DFT results

At the HSE06 on r²SCAN geometries level, an O atom (bonded to 1 In, 1 Ga and 1 Zn; to 1 In, 1 Ga and 2 Zn without the defect; 2.93 Å from the defect) at an O vacancy (charge +2; the missing O was bonded to 1 Ga and 2 Zn; nearest metals Zn at 2.3 Å, Zn at 3.0 Å, Ga at 3.4 Å, Zn at 3.5 Å and Ga at 3.6 Å) in InGaZnO<sub>4</sub> in the amorphous state (remark: such values missed their lab check; a learned potential made the glass; includes a lasting rearrangement of the glass) shows a ¹⁷O NMR quadrupolar coupling parameter C_Q of 2.96 MHz.